Calculated properties

Co6TiSiGe5 (P6mm), -1.5% uniaxial strain along [0001]
functional: DFT (PBEsol)
lattice constant a: 4.948 Å
lattice parameter c: 7.502 Å
density: 8.277 g/cc
average nearest-neighbour interatomic distance: 2.383 Å
distance from silicon to the closest atom in its first coordination shell: 2.482 Å
longest Si bond length in the first coordination shell: 2.544 Å

SiC (R3̄m)
functional: DFT-LDA
lattice constant a: 3.067 Å
lattice parameter c: 15.88 Å
density: 3.088 g/cc
average nearest-neighbour interatomic distance: 1.741 Å
experimental value: SiC (4H, P63mc): density 3.16 g/cm³

MgZnSiO₄ (I2₁2₁2₁)
functional: DFT (PBEsol)
lattice constant a: 6.514 Å
length of lattice vector b: 6.830 Å
lattice parameter c: 7.132 Å
density: 3.804 g/cc
average nearest-neighbour interatomic distance: 1.739 Å
distance from silicon to the closest atom in its first coordination shell: 1.644 Å

Mg2ClBr3, sheet
functional: DFT (PBE)
lattice constant a: 3.828 Å
length of lattice vector b: 13.22 Å
average nearest-neighbour interatomic distance: 2.627 Å
thickness d from the bottommost to the topmost atom: 3.192 Å

Rh (Fm3̄m)
functional: DFT (PBEsol)
lattice constant a: 3.783 Å
density: 12.63 g/cc
average nearest-neighbour interatomic distance: 2.675 Å
experimental value: a = 3.8 Å (fcc), density 12420 kg/m³ (fcc)

GaAlN2 (P3m1)
functional: DFT (PBE)
lattice constant a: 3.173 Å
lattice parameter c: 5.146 Å
density: 4.615 g/cc
average nearest-neighbour interatomic distance: 1.923 Å
distance from gallium to the closest atom in its first coordination shell: 1.952 Å
longest Ga bond length in the first coordination shell: 1.985 Å

In₃GaP₂As₂ (Cm), -2% equibiaxial strain in (001)
functional: DFT (PBE)
lattice constant a: 13.74 Å
length of lattice vector b: 4.125 Å
lattice parameter c: 7.404 Å
density: 5.015 g/cc
average nearest-neighbour interatomic distance: 2.514 Å
distance from gallium to the closest atom in its first coordination shell: 2.436 Å

klockmannite CuSe (P6₃/mmc)
functional: DFT (PBEsol)
lattice constant a: 3.960 Å
lattice parameter c: 17.19 Å
density: 6.083 g/cc
average nearest-neighbour interatomic distance: 2.347 Å
distance from copper to the closest atom in its first coordination shell: 2.286 Å
longest Cu bond length in the first coordination shell: 2.439 Å
experimental value: a = 3.939, c = 17.25 Å (α, klockmannite, sub-cell, X-ray diffraction), density 5.99 g/cm³ (klockmannite, natural mineral)